Calculated properties

In experiments on the interface of GaN with HfO2, the valence band offset is 0.5 eV (GaN's edge is the higher, ALD HfO2, XPS). r²SCAN with hybrid band edges gives a film of HfO$_{2}$ on GaN (remark: a learned potential made the glass) a valence band offset (barrier for holes) of 1.025 eV.
r²SCAN+rVV10 predicts that rhombohedral LaAlO$_{3}$(01-12)/cubic MnSe(100) has a smallest cross-interface atomic separation of 1.98 angstrom.
r²SCAN with hybrid band edges gives a film of Be$_{0.9}$Ge$_{0.1}$O$_{1.1}$ on 4H-SiC (remark: a learned potential made the glass; this method failed a lab check: barrier for electrons) a conduction band offset (barrier for electrons) of 1.657 eV.
r²SCAN+rVV10 predicts that orthorhombic SrZrO$_{3}$(010)/cubic Pt(100) (remark: this method missed its lab check) has a film material's bulk static relative permittivity normal to the interface of 36.0 and an electronic contribution to the film material's bulk dielectric constant along the normal of 4.25.
r²SCAN+rVV10 gives a CoAl(110)/IrO$_{2}$(110) (rutile type) stack an interfacial distance of 1.20 angstrom.
hybrid DFT (HSE06) gives the tetragonal ZnGeAs$_{2}$(101)/tetragonal ZnSnP$_{2}$(101) heterojunction, coincidence cell 3 (remark: not checked against measurements) a VBO (ZnGeAs$_{2}$ relative to ZnSnP$_{2}$) of 0.43 eV and a CBO (ZnGeAs$_{2}$ relative to ZnSnP$_{2}$) of -0.24 eV.
r²SCAN+rVV10 with HSE06 band edges predicts that a bilayer with HfSeS on top of WSeTe (remark: unreliable, as it has next to no gap; this method failed a lab check: barrier for holes) has a VBO (WSeTe relative to HfSeS) of 1.350 eV.
r²SCAN with hybrid band edges gives amorphous Ta0.6Ti0.4O1.67N0.42 on GaN (remark: a learned potential made the glass) a valence band offset (barrier for holes) of 0.261 eV.
r²SCAN+rVV10 gives Pnma Ir3Si4(100) on C2/c Ta2O5(100) (remark: this method failed a lab check: work of separation) a work of separation per unit area of 1.52 J/m^2.
DFT (r2SCAN) predicts that In in place of Si at the interface of CoSi(001) on Si(001) (1.35×10¹⁴ per cm²) (remark: the contact is strongly strained; an idealized interface; this method failed its lab check) has an energy with respect to the main interfacial site when replacing Si in the silicon interior of 1.57 eV, an energy at the substitutional site in the sixth Si atomic layer relative to the main interface site of 1.43 eV, an energy change on moving the impurity from the main interface site to a substitutional site in the third atomic layer of Si of 0.99 eV, a relative energy (Si site in the 2nd Si atomic layer vs. main interface site) of 0.00 eV, a relative energy when substituting for Si in the first Si atomic layer (main interface site = 0) of 0.36 eV and an energy at the Si site in bulk CoSi relative to the main interface site of 3.13 eV.
DFT (r2SCAN) predicts that SiGe(001) covered by Mo$_{2}$B has an interface energy of 1.37 J/m^2.
r²SCAN+rVV10 gives cubic ScAs(100)/orthorhombic ZrGeTe$_{4}$(010) (remark: this method failed a lab check: work of separation) a work of separation per unit area of 0.36 J/m^2.